| formula | space group | case | theory | remark | result |
|---|---|---|---|---|---|
| reaction SbH2(NiPr2)(g) → SbH2(g) + NiPr2(g) | - | - | B2GP-PLYP-D3(BJ)//ωB97X-D3(BJ) | not checked against measurements | BDE(0 K) 2.00 eV |
| silicon on the hafnium site near the interface of a-HfO2 on a-InGa3Zn2O8 | - | at a depth of 0.8 Å in amorphous HfO2 from interface 2, 6-fold coordinated by O | HISS | one site in one model; shallow levels aren't counted | Fermi-level-independent charge state in the band gap of amorphous InGa3Zn2O8 0.00 e |
| Ru(0001)-(2×2) with 0.25 ML of O in hcp sites | - | Cl atom (bonded to W, and to Ru of the surface) of intact adsorbed WOCl4, areal coverage of 0.99 per square nanometer | RPBE ΔSCF on r2SCAN+rVV10 geometries | its lab check passed, but had no case like this; at best metastable, as a reacted form is lower | Cl 2p3/2 core-level binding energy (CLBE, Fermi-level reference, aligned to one measured peak) 198.16 eV |
| Q³ α-cristobalite SiO2(101) surface (4.9 SiOH nm⁻²) | - | band of the Ru-C stretch of CH bonded to two C and Ru (mixed with the skeletal bend at CH bonded to two C and Ru; one mode per cell) at the reacting site after the step Ru(chd)(CO)3 → Ru(chd)(CO)2* + CO (chd = 1,3-cyclohexadiene), 1.6 nm² per periodic cell | PBEsol | the product may have lower forms | avg. bond length (stretching bonds) 2.122 angstrom |
| the reaction AlH3(N(CH3)3)* → AlH2(N(CH3)3)* + H* on Al/Ni-terminated NiAl(110) precovered with 3.2 PF3 per nm² | - | 0.94 nm² cell | r2SCAN+rVV10//rev-vdW-DF2 | the same calculation in rev-vdW-DF2 missed its lab check on clean surfaces' barriers | energy barrier for the surface reaction from the adsorbed initial state 0.01 eV; transition-state energy relative to the gas-phase reactant -2.45 eV; ΔE_TS relative to the clean surface (gas-phase reference for both) -0.20 eV |
| clean Rh(111) | - | C atom (in CH3; bonded to 3 H, and to 2 Rh of the surface) of the adsorbed product of the step OMe* → O* + CH3* (earlier: OMe is adsorbed alone), areal coverage of 1.01 per square nanometer | r2SCAN+rVV10 | the product may have lower forms | shortest C–H bond 1.09 angstrom; largest bonded C–H distance 1.14 angstrom; shortest C–Rh_surf bond distance 2.10 angstrom; d_max(C–Rh) to the surface 2.36 angstrom; height along the surface normal, measured from the adsorbate-free slab's topmost heavy atom 1.9 angstrom |
| non-crystalline In–Ga–Zn oxide with [In]:[Ga]:[Zn] = 2:3:1 | - | In atom (neighbours O at 2.00, 2.04, 2.08 and 2.12 Å; nearest metal Zn at 2.93 Å; 2.39 Å from the defect) at an O vacancy (charge +2; the missing O was bonded to 3 In and 1 Ga; nearest metals In at 2.4 Å, In at 2.4 Å, In at 2.5 Å, Ga at 2.6 Å and Ga at 2.6 Å) | r2SCAN ΔSCF | not checked against measurements; a learned potential made the glass; includes a lasting rearrangement of the glass; without the cell's charged background, about 0.2 eV higher per unit of positive charge | In 3d core-level binding energy shift relative to the In average in the defect-free film 0.29 eV |
| Si(110) covered with hydrogen except at the reacting site | - | band of the P-H stretch of PH2 bonded to Ge (2 modes per cell) at the reacting site after the step PH3(g) → PH2* + H* (at two bonded surface atoms (bare Ge and bare Ge)), 1.3 nm² per periodic cell | r2SCAN+rVV10 | the product may have lower forms | harmonic wavenumber of the lowest mode in the band 2377 cm^-1; harmonic vibrational frequency of the band's highest mode 2408 cm^-1 |
| O vacancy near the SiO2/strained-Si0.5Ge0.5(001) interface, strain set by Si | - | 5.7 Å into the amorphous SiO2 from interface 1, total charge 0, reaction: Si-Si + a free H atom → Si• + H-Si, or a bridge of H | HSE06 + transition-state theory with a kT/h prefactor | one path at one site in one model; not checked against measurements | log10 k_r (s⁻¹, ZPE-corrected, T = 125 °C) -6.7; log10 k_r (s⁻¹, ZPE-corrected, T = 400 °C) 1.5 |
| HfZrO4 | Pc | Cr on Hf's site, net spin 1 μB at charge +1 and 2 μB at charge 0 | DD-r2SCAN | the host also self-traps holes; such values missed their lab check | vertical emission energy for radiative hole capture at charge state 0 0.08 eV; E_opt (vertical), hole photoionization to the valence band from charge +1 2.54 eV |
| clean Co(0001) | - | ordered monolayer of the alcohol C10H5F17O (R-OH → RO* + ½ H2, R = 1H,1H,2H,2H-perfluorodecyl) | r2SCAN+rVV10 on rev-vdW-DF2 geometries | not checked against measurements; a small difference, which magnifies errors | energy change per molecule added on taking the packing density from 2.72 to 3.17 per nm² (negative if energy is released) -2.5 eV; energy change per molecule added on taking the packing density from 3.17 to 3.81 per nm² (negative if energy is released) -2.0 eV |
| clean (001) face of HfO2 in the monoclinic phase | - | surface Hf atom (bonded to 4 O, and to C of the adsorbate; 0.8 Å below the adsorbate-free surface's top heavy atom) beside intact adsorbed C2H4, areal coverage of 0.95 per square nanometer | r2SCAN+rVV10 | the surface is metastable, as it has a lower form; a bond of the surface opens | shortest Hf–O bond 1.92 angstrom; largest bonded Hf–O distance 2.31 angstrom; d(Hf–C_ads) 2.28 angstrom |